First-principles data

When the (11-20) surface of Al2O3 (space group R3m) (6.0 Å film) is calculated with DFT-LDA (remark: doubtful: it includes the strain energy of another functional's geometry), the surface energy γ is 1.81 J/m2. In the lab, Al2O3 (phase not stated) shows a mean surface energy of 0.905 J/m² (face). When the (1 0 0) surface plane of tetragonal In$_2$GaSb$_3$ (space group #119) (6.9 Å thick film) is calculated with MACE-MPA-0 (machine-learned potential), the surface energy γ is 0.41 J/m2. We ran RPBE on the (11-20) surface of Si2CGe (space group R3m) (5.0 Å film) (remark: doubtful: it includes the strain energy of another functional's geometry) and found that its surface energy γ is 0.43 J/m2. We ran optB88-vdW on the (1 1 0) surface plane of orthorhombic AgCuIn$_4$ (space group #67) (4.7 Å thick film) (remark: doubtful: it includes the strain energy of another functional's geometry) and found that its surface energy γ is 0.58 J/m2. We ran DFT-LDA on the (1 0 0) surface plane of monoclinic Ta$_5$VC$_6$ (space group #12) (6.6 Å thick film) and found that its surface energy γ is 1.83 J/m2. We ran GGA-PBEsol on the (10-10) surface plane of 1T-LiTiS$_2$ (5.9 Å thick film) and found that its surface energy γ is 0.78 J/m2. When the (100) surface of NiCu5 (space group C2/m) (18.4 Å film) is calculated with GGA-PBEsol, the surface energy γ is 1.72 J/m2. When the (1 0 0) surface plane of tetragonal LaCoSi (space group #129) (10.0 Å thick film) is calculated with r2SCAN meta-GGA, the surface energy γ is 1.27 J/m2. We ran GGA-PBEsol on the (11-20) surface of LiMg7 (space group P-6m2) (4.8 Å film) and found that its surface energy γ is 0.80 J/m2. We ran GGA-PBEsol on the (10-10) surface plane of trigonal Zr$_2$TiN$_3$ (space group #164) (8.2 Å thick film) and found that its surface energy γ is 2.93 J/m2. When the (11-20) surface plane of α-Ti (8.7 Å thick film) is calculated with spline MEAM (force field), the surface energy γ is 1.68 J/m2. Experiment gives Ti (P63/mmc) a mean surface energy of 1.7 J/m². We ran SevenNet-l3i5 (machine-learned potential) on the (11-20) surface plane of rhombohedral CdInAlO$_4$ (space group #160) (5.0 Å thick film) and found that its surface energy γ is 0.93 J/m2. We ran DFT-LDA on the (11-20) surface plane of trigonal Si$_3$CGe$_2$ (space group #156) (7.3 Å thick film) (remark: doubtful: it includes the strain energy of another functional's geometry) and found that its surface energy γ is 0.82 J/m2. We ran GGA-PBE on the (010) surface of FeAsCl (space group Pmn21) (22.9 Å film) (remark: doubtful: it includes the strain energy of another functional's geometry) and found that its surface energy γ is 1.55 J/m2. When the (1 0 0) surface plane of rutile GeO$_2$ (11.1 Å thick film) is calculated with LAK (remark: doubtful: it includes the strain energy of another functional's geometry), the surface energy γ is 1.19 J/m2. We ran GGA-PBE on the (11-20) surface plane of trigonal Sn$_2$Si$_3$C$_4$Ge (space group #156) (3.4 Å thick film) and found that its surface energy γ is 0.83 J/m2. When the (1 1 0) surface plane of tetragonal MnAu$_2$ (space group #139) (9.4 Å thick film) is calculated with SevenNet-l3i5 (machine-learned potential), the surface energy γ is 0.77 J/m2. We ran PET-OMat-S (machine-learned potential) on the (1 0 1) surface plane of tetragonal RuNiSi$_4$ (space group #123) (6.4 Å thick film) and found that its surface energy γ is 1.12 J/m2. When the (1 1 1) surface plane of NaTl-type LiCd (space group #227) (3.8 Å thick film) is calculated with rSCAN (remark: doubtful: it includes the strain energy of another functional's geometry), the surface energy γ is 0.97 J/m2. We ran PET-OMAD-S+D3(BJ) (machine-learned potential) on the (1 0 0) surface plane of tetragonal Cd$_5$Se$_4$Te (space group #119) (4.5 Å thick film) and found that its surface energy γ is 0.48 J/m2. We ran GGA-PBE on the (1 0 0) surface plane of monoclinic NaAuO$_2$ (space group #12) (11.9 Å thick film) and found that its surface energy γ is 0.20 J/m2. We ran GGA-PBEsol on the (1 0 0) surface plane of monoclinic GeSiN$_2$O (space group #4) (4.8 Å thick film) and found that its surface energy γ is 1.68 J/m2. When the (0 0 1) surface plane of G-phase MnAl$_{12}$ (11.1 Å thick film) is calculated with MACE-MPA-0 (machine-learned potential), the surface energy γ is 1.12 J/m2. We ran GGA-PBEsol on the (11-20) surface plane of rhombohedral GaAlN$_2$ (space group #166) (5.8 Å thick film) and found that its surface energy γ is 2.45 J/m2. When the (10-10) surface of Sn2PbS3 (space group P-3m1) (7.2 Å film) is calculated with GGA-PBEsol (remark: doubtful: it includes the strain energy of another functional's geometry), the surface energy γ is 0.49 J/m2. When the (11-20) surface plane of rhombohedral Ge$_2$STe (space group #160) (6.0 Å thick film) is calculated with GGA-PBE (remark: doubtful: it includes the strain energy of another functional's geometry), the surface energy γ is 0.27 J/m2. We ran GGA-PBE on the (1 1 0) surface plane of tetragonal Ru$_2$Co$_3$Si$_5$ (space group #123) (6.1 Å thick film) (remark: doubtful: it includes the strain energy of another functional's geometry) and found that its surface energy γ is 1.17 J/m2. When the (11-20) surface plane of hexagonal BaSi$_2$ (space group #191) (4.1 Å thick film) is calculated with GGA-PBEsol, the surface energy γ is 0.67 J/m2. When the (100) surface of Hf4PtCd (space group C2/m) (11.5 Å film) is calculated with GGA-PBEsol (remark: doubtful: it includes the strain energy of another functional's geometry), the surface energy γ is 2.67 J/m2. When the (1 1 0) surface plane of tetragonal CrCo (space group #123) (5.2 Å thick film) is calculated with MACE-MPA-0 (machine-learned potential), the surface energy γ is 2.74 J/m2. When the (11-20) surface plane of rhombohedral InGa$_2$Al$_2$Sb$_5$ (space group #160) (6.6 Å thick film) is calculated with GGA-PBE (remark: doubtful: it includes the strain energy of another functional's geometry), the surface energy γ is 0.46 J/m2. We ran GGA-PBE on the (1 0 0) surface plane of tetragonal LaPd$_2$Ge$_2$ (space group #139) (6.5 Å thick film) (remark: doubtful: it includes the strain energy of another functional's geometry) and found that its surface energy γ is 1.19 J/m2.